DFT results

B2 ScAg (110) (space group #221), 12.0 Å film by PBEsol → WF 3.66 eV
SnMoSSe3 (space group Cm), sheet, 2 layers by r2SCAN+rVV10 → WF 5.56 eV